Simulation summary

[HSE06-D3(BJ)//r2SCAN+rVV10] OH-terminated amorphous SiO₂ (4.1 OH nm⁻²), reaction C4H10O3P* + H2 → BuPO3H2 + H* at a full inhibitor layer of butylphosphonic acid (bound by BuPO3H2 + OH* → PC4H10O3* + H2O; 3.4 per nm²), A = 1.45 nm² per cell (remark: r2SCAN+rVV10 missed its lab check on layers' densities and losses; one patch of a glass that a learned potential made; the slab has a lower form): reaction barrier from the adsorbed state = 1.46 eV, E_TS relative to the separated reactants = 1.32 eV, adsorbed-product state energy with respect to the isolated reactants = 0.42 eV, reaction energy from the separated reactants to the separated products = 1.84 eV, desorption energy of the gaseous by-product = 1.42 eV